DFT-r2SCAN predicts that Ag<sub>7</sub>NbS<sub>6</sub>O<sub>24</sub> in R-3 has a gap slope with pressure of -78.0 meV/GPa, a calculated gap slope with log volume of 3.62 eV, a calculated least direct gap slope with log volume of 3.65 eV and a hydrostatic bulk modulus of 46.4 GPa.

r2SCAN+rVV10 gives CuSc<sub>5</sub>Te<sub>8</sub> (copper scandium telluride) in F-43m a gap slope with pressure of -30.1 meV/GPa, a calculated gap slope with log volume of 1.62 eV, a calculated least direct gap slope with log volume of 1.62 eV and a hydrostatic bulk modulus of 53.9 GPa.